We ran r²SCAN on a CuAl2-type iron distannide(110) slab and found that its E_surf is 0.78 J/m^2.